{"compound": "samarium oxide fluoride", "space_group": "R-3m", "method": "r²SCAN", "volume per atom [Å3/atom]": 14.2}
{"compound": "ordered K0.7Na0.3Cl", "space_group": "R-3m", "method": "r²SCAN", "volume per atom [Å3/atom]": 28.2}